Calculations on hexafluorobutadiene adsorbed on hydroxylated β-Ga2O3(010), with 5.8 terminal OH and 5.8 bridging OH per nm² (intact molecule, surface coverage 0.73 nm^-2) with RPBE-D3//r2SCAN+rVV10 (remark: not checked against measurements) yield an adsorption energy (negative if bound) of -0.42 eV.

With r2SCAN+rVV10//rev-vdW-DF2, we obtain for Si₂Cl₆ on Si-terminated TaSi₂(101̄2) with 6.5 Br atoms per nm² preadsorbed (surface cell area 1.53 nm²) (remark: the same calculation in rev-vdW-DF2 missed its lab check on clean surfaces) an adsorption energy (negative if bound) of -0.49 eV and a change in adsorption energy from the clean surface (positive if weaker) of 0.05 eV.

Calculations on NH₂ on fluorinated α-Al₂O₃(0001), terminal F density 5.1 nm⁻², bridging F density 5.1 nm⁻² (intact molecule, surface coverage 0.73 nm^-2) with RPBE-D3//r2SCAN+rVV10 (remark: not checked against measurements) yield an adsorption energy (negative if bound) of -1.25 eV.

Calculations on the SiCl₃OH adsorbate on a tetragonal WSi₂(112) slab with Si termination and a pre-existing O adlayer of 12.9 atoms nm⁻² (surface cell area 1.24 nm²) with rev-vdW-DF2 (remark: this method missed its lab check on clean surfaces; the surface itself rearranges; it may split as it lands; may include a further rebuilding of the surface) yield an adsorption energy (negative if bound) of -1.09 eV.

Calculations on an acetic acid molecule adsorbed on the bare (110) surface of InAs (intact molecule, surface coverage 0.64 nm^-2) with HSE06-D3//r2SCAN+rVV10 (remark: the same calculation in r2SCAN+rVV10 missed its lab check) yield an adsorption energy (negative if bound) of -1.02 eV.

Calculations on N2 adsorbed on Rh(111) precovered with 6.0 Cl per nm² (1.01 nm² cell) with RPBE//rev-vdW-DF2 (remark: the same calculation in rev-vdW-DF2 missed its lab check on clean surfaces) yield an adsorption energy (negative if bound) of -0.09 eV and a change in adsorption energy from the clean surface (positive if weaker) of 0.11 eV.

With rev-vdW-DF2, we obtain for Ru(dmpd)2 adsorbed on Ru(0001) precovered with 5.0 H per nm² (1.59 nm² cell, dmpd: 2,4-dimethylpentadienyl) (remark: this method missed its lab check on clean surfaces; the search may have missed a lower arrangement of the layer) an adsorption energy (negative if bound) of -1.33 eV and a change in adsorption energy from the clean surface (positive if weaker) of 0.12 eV.

Calculations on Ta(NMe2)5 adsorbed on bare monoclinic HfO2(001) (intact molecule, surface coverage 0.95 nm^-2) with HSE06-D3//r2SCAN+rVV10 (remark: not checked against measurements; partly dissociated, with a bond stretched by over 18%; the clean slab may have lower forms; at best metastable, as a reacted form is lower in r2SCAN+rVV10) yield an adsorption energy (negative if bound) of -2.83 eV.

With ωB97M-V//r2SCAN+rVV10, we obtain for Hf(NMe2)4 adsorbed on amorphous Ta2O5 with 4.7 OH per nm² (coverage 0.79 per nm², intact) (remark: not checked against measurements; one small patch, and a learned potential made the glass; the surface is metastable, as it has a lower form; at best metastable, as a reacted form is lower in r2SCAN+rVV10) an adsorption energy (negative if bound) of -2.26 eV.

Calculations on Cl adsorbed as a single atom on NiAl(110) with Al/Ni termination and 5.3 C₂H₅ units per nm² preadsorbed (surface cell area 0.94 nm²) with optB88-vdW//rev-vdW-DF2 (remark: the same calculation in rev-vdW-DF2 missed its lab check on clean surfaces; the layer rearranges into a lower form than its reference) yield an adsorption energy (negative if bound) of -3.39 eV and a change in adsorption energy from the clean surface (positive if weaker) of -0.10 eV.

Calculations on HNMe2 adsorbed on bare Si(111), with adatoms and rest atoms (2×2) (intact molecule, surface coverage 0.65 nm^-2) with r2SCAN+rVV10 (remark: this method missed its lab check) yield an adsorption energy (negative if bound) of -1.36 eV.

With RPBE//rev-vdW-DF2, we obtain for MoCl₅ adsorbed on Mo(110) with an Al precoverage of 14.3 nm⁻² (surface cell area 1.12 nm²) (remark: the same calculation in rev-vdW-DF2 missed its lab check on clean surfaces; it may split as it lands) an adsorption energy (negative if bound) of -2.58 eV.

With r2SCAN+rVV10//rev-vdW-DF2, we obtain for SiH3CH3 adsorbed on Si-terminated MnP-type RhSi(011) (axes b < a < c) precovered with 4.4 PF3 per nm² (surface cell area 1.58 nm²) (remark: the same calculation in rev-vdW-DF2 missed its lab check on clean surfaces) an adsorption energy (negative if bound) of -0.32 eV.

With RPBE-D3//r2SCAN+rVV10, we obtain for AsH3 adsorbed on GaN(0001), with OH on three in four of the top Ga atoms and H2O on the rest (coverage 0.95 per nm², intact) (remark: not checked against measurements; the slab has an unscreened polarization field; the surface is metastable, as it has a lower form) an adsorption energy (negative if bound) of -0.20 eV.

Calculations on MgCp2 adsorbed on bare TiN(111), ending in Ti (coverage 1.08 per nm², intact) with r2SCAN+rVV10 (remark: this method missed its lab check; partly dissociated, with a bond stretched by over 18%; may include a change of the slab's magnetic state; the slab's magnetism is unchecked; the slab's magnetism is probably much exaggerated; at best metastable, as a reacted form is lower in r2SCAN+rVV10) yield an adsorption energy (negative if bound) of -3.82 eV.

With r2SCAN+rVV10//rev-vdW-DF2, we obtain for Si₃H₈ on Si-terminated Mo₃Si(110) with 8.9 Cl atoms per nm² preadsorbed (surface cell area 1.35 nm²) (remark: the same calculation in rev-vdW-DF2 missed its lab check on clean surfaces) an adsorption energy (negative if bound) of -0.46 eV.